Simulation summary

triclinic Na2B2Se7 [P-1], K-for-Na substitution (K_Na), substituted fraction x = 1/8 | r²SCAN+D3(BJ)-ATM (remark: doubtful: the cell isn't fully relaxed) | energy of substitution: -0.5 eV